Simulation summary

- PdSn2 (Fm-3m), neutral Sn vacancy, 24-atom cell: optB88-vdW density of electronic states g(E) within roughly 0.4 eV on either side of the Fermi level 0.437 states/eV per atom
- Sc4GeAsTe2 (P2/m), neutral Sc vacancy (next to 2 As, 1 Ge and 3 Te), 32-atom cell: HSE06 density of electronic states g(E) within roughly 0.4 eV on either side of the Fermi level 0.142 states/eV per atom
- ZrCrAlC (P$\bar{6}$m2, hexagonal), neutral Va$_{\mathrm{Al}}$ defect (18-fold site), simulation box of 32 atoms: v2-sregTM density of electronic states g(E) within roughly 0.4 eV on either side of the Fermi level 0.538 states/eV per atom, spin polarization near E$_F$ 15.04 %, total spin magnetic moment of the cell 14.56 μB, largest on-site spin moment 2.135 μB
- NiIn$_6$Bi$_2$ (P31m, trigonal): HSE06 density of electronic states g(E) within roughly 0.4 eV on either side of the Fermi level 0.390 states/eV per atom
- LaRhPdGa$_2$ (P4/nmm, tetragonal), neutral Pd$_{\mathrm{Rh}}$ defect, simulation box of 30 atoms: r2SCAN+D3(BJ) density of electronic states g(E) within roughly 0.4 eV on either side of the Fermi level 0.537 states/eV per atom
- Hf$_2$TiSe$_4$Te$_2$ (C2/m, monoclinic), La$_{\mathrm{Hf}}$ defect, 1 of 6 replaced: r2SCAN density of electronic states g(E) within roughly 0.4 eV on either side of the Fermi level 0.242 states/eV per atom
- Nb$_5$WC$_2$N$_4$ (P3m1, trigonal), neutral Va$_{\mathrm{Nb}}$ defect (site 4 of 5), simulation box of 48 atoms: rev-vdW-DF2 density of electronic states g(E) within roughly 0.4 eV on either side of the Fermi level 0.276 states/eV per atom
- cubic Laves phase TiCr$_2$, Ru$_{\mathrm{Cr}}$ defect, 1 of 16 replaced: PBEsol density of electronic states g(E) within roughly 0.4 eV on either side of the Fermi level 0.700 states/eV per atom
- PdNi3In6 (P3m1): r2SCAN+rVV10+SOC density of electronic states g(E) within roughly 0.4 eV on either side of the Fermi level 0.316 states/eV per atom
- NiZnAl$_4$ (Fddd, orthorhombic): PBEsol density of electronic states g(E) within roughly 0.4 eV on either side of the Fermi level 0.300 states/eV per atom
- VWIr2 (Imma): LDA density of electronic states g(E) within roughly 0.4 eV on either side of the Fermi level 0.723 states/eV per atom
- Fe$_8$Ga (I4/mmm, tetragonal), neutral Ga$_{\mathrm{Fe}}$ defect (14-fold site), simulation box of 27 atoms: PBEsol density of electronic states g(E) within roughly 0.4 eV on either side of the Fermi level 0.884 states/eV per atom, spin polarization near E$_F$ 9.76 %, total spin magnetic moment of the cell 46.78 μB, largest on-site spin moment 2.231 μB
- Hf$_3$NbAl$_8$ (Cm, monoclinic), Si$_{\mathrm{Al}}$ defect (site 2 of 4), 1 of 24 replaced: HSE06 density of electronic states g(E) within roughly 0.4 eV on either side of the Fermi level 0.357 states/eV per atom
- Fe$_5$Al (C2/m, monoclinic), Mn$_{\mathrm{Fe}}$ defect (next to 8 Fe), 1 of 20 replaced: PBEsol density of electronic states g(E) within roughly 0.4 eV on either side of the Fermi level 1.052 states/eV per atom, spin polarization near E$_F$ -2.73 %, total spin magnetic moment of the cell 37.46 μB, largest on-site spin moment 2.239 μB
- ordered W$_{0.25}$Mo$_{0.75}$ (Pm$\bar{3}$n, cubic), neutral Mo$_{\mathrm{W}}$ defect, simulation box of 32 atoms: HSE06 density of electronic states g(E) within roughly 0.4 eV on either side of the Fermi level 0.409 states/eV per atom
- ordered Ta$_{0.5}$Nb$_{0.5}$WCo$_6$ (Fmm2, orthorhombic): PBEsol density of electronic states g(E) within roughly 0.4 eV on either side of the Fermi level 1.103 states/eV per atom, spin polarization near E$_F$ -11.12 %, largest on-site spin moment 0.633 μB, alloy formation enthalpy from the Pmm2 parent compounds TaWCo$_6$ and NbWCo$_6$ -0.012 meV/atom
- VMoC (Pca2$_1$, orthorhombic), S$_{\mathrm{C}}$ defect, 1 of 8 replaced: HSE06 density of electronic states g(E) within roughly 0.4 eV on either side of the Fermi level 0.458 states/eV per atom
- Ba11Sr3 (C2/m): PBEsol density of electronic states g(E) within roughly 0.4 eV on either side of the Fermi level 1.720 states/eV per atom
- HfZrNb4Mo2B8 (P2/m): TASK density of electronic states g(E) within roughly 0.4 eV on either side of the Fermi level 0.227 states/eV per atom
- NbPt$_2$ (Immm, orthorhombic), Sb$_{\mathrm{Pt}}$ defect, 1 of 18 replaced: r2SCAN+SOC density of electronic states g(E) within roughly 0.4 eV on either side of the Fermi level 0.505 states/eV per atom
- Sc$_3$As$_2$Te (I4/mmm, tetragonal), neutral Te$_{\mathrm{As}}$ defect, simulation box of 30 atoms: r2SCAN density of electronic states g(E) within roughly 0.4 eV on either side of the Fermi level 0.382 states/eV per atom
- ScHfZnIn (P4mm, tetragonal), Hg$_{\mathrm{Zn}}$ defect, 1 of 8 replaced: PBEsol density of electronic states g(E) within roughly 0.4 eV on either side of the Fermi level 0.773 states/eV per atom
- ZrOsAs (P31m, trigonal), Al$_{\mathrm{As}}$ defect (next to 6 Os and 3 Zr), 1 of 9 replaced: HSE03 (remark: doubtful: the cells may differ in a second way, such as a distortion that only some of them made, so their differences needn't come from the stated change) density of electronic states g(E) within roughly 0.4 eV on either side of the Fermi level 0.360 states/eV per atom
- LaZnAl2Si (I4mm): AM05 density of electronic states g(E) within roughly 0.4 eV on either side of the Fermi level 0.456 states/eV per atom